Calculated properties

Q: What does mBJ give for tetragonal AuBiO$_4$ (space group I-4, tetragonal)?
A: The calculated E$_{gap}$ is 1.4 eV.

Task: estimate the HSE12s result for LaMo2Si2C (space group P4/mmm).
Answer: calculated E$_{gap}$ 0.0 eV

Task: estimate the GLLB-SC result for rhombohedral SnGe$_2$Si$_3$N$_8$ (space group R-3m, rhombohedral).
Answer: calculated E$_{gap}$ 3.4 eV

Task: estimate the HSE06 result for tetragonal KLiZnTe$_2$ (space group I-4m2, tetragonal).
Answer: calculated E$_{gap}$ 2.4 eV

Q: What does HSE06 give for hexagonal KCdP (space group P6$_3$/mmc, hexagonal)?
A: The calculated E$_{gap}$ is 1.0 eV.

Q: What does MS1 give for orthorhombic InGa$_2$P$_3$ (space group Cmc2$_1$, orthorhombic) (-2.4% biaxial strain in the (100) plane)?
A: The calculated E$_{gap}$ is 1.5 eV.

Q: What does HSE06 give for triclinic Nb$_3$VSe$_{10}$ (space group P1, triclinic)?
A: The calculated E$_{gap}$ is 0.0 eV.

Q: What does mBEEF give for MgIr3 (space group Imm2)?
A: The calculated E$_{gap}$ is 0.0 eV.

Q: What does HSE06 give for rhombohedral Ba$_2$IrCu (space group R3m, rhombohedral) (+1.5% biaxial strain in the (0001) plane, other dimensions held)?
A: The calculated E$_{gap}$ is 0.0 eV.

Q: What does evGW0@r²SCAN give for monoclinic Li$_2$MgI$_4$ (space group C2/m, monoclinic)?
A: The calculated E$_{gap}$ is 5.5 eV.

Task: estimate the r²SCAN+D3(BJ)-ATM+SOC result for orthorhombic SrGaAlTeSe$_3$ (space group Aem2, orthorhombic) (on the lattice of SrInAlTeSe3).
Answer: calculated E$_{gap}$ 1.5 eV

Q: What does optB88-vdW give for orthorhombic TiWO$_5$ (space group Amm2, orthorhombic)?
A: The calculated E$_{gap}$ is 0.0 eV.

Q: What does r²SCAN give for tetragonal TiHf (space group P4/mmm, tetragonal)?
A: The calculated E$_{gap}$ is 0.0 eV.

Task: estimate the PBEsol+DMFT result for Ba2Pt2RhAuB4 (space group C222).
Answer: calculated E$_{gap}$ 0.0 eV

Q: What does HSE06 give for orthorhombic GaAlSb$_2$ (space group Pmm2, orthorhombic)?
A: The calculated E$_{gap}$ is 1.3 eV.

Task: estimate the r²SCAN50 result for tetragonal zircon BiVO$_4$ (space group I4$_1$/amd, tetragonal) (+4.5% uniaxial strain along [001]).
Answer: calculated E$_{gap}$ 6.6 eV

Task: estimate the HSE06 result for orthorhombic PbSbO$_2$Cl (space group Cmcm, orthorhombic).
Answer: calculated E$_{gap}$ 2.8 eV

Task: estimate the HSE06 result for monoclinic Li$_2$SnGeSe$_3$S (space group Cm, monoclinic).
Answer: calculated E$_{gap}$ 2.2 eV

Task: estimate the HSE06 result for RbTaF6 (space group Fm-3m) (+1% uniaxial strain along [001]).
Answer: calculated E$_{gap}$ 8.8 eV

Task: estimate the vdW-DF3-opt2 result for RhPd (space group P3m1).
Answer: calculated E$_{gap}$ 0.0 eV

Q: What does B3PW91 give for monoclinic AuS (space group C2/m, monoclinic) (-0.75% biaxial strain in the (100) plane)?
A: The calculated E$_{gap}$ is 1.8 eV.

Task: estimate the r²SCAN result for orthorhombic KHO (space group Cmc2$_1$, orthorhombic).
Answer: calculated E$_{gap}$ 4.6 eV

Task: estimate the r²SCAN result for rhombohedral Cu$_3$VS$_3$Se (space group R3m, rhombohedral) (+0.75% uniaxial strain along [11-20]).
Answer: calculated E$_{gap}$ 1.1 eV

Task: estimate the PBEsol result for tetragonal CdHgZn$_2$Se$_4$ (space group P-42m, tetragonal) (on the lattice of CdHgZn2S4).
Answer: calculated E$_{gap}$ 0.6 eV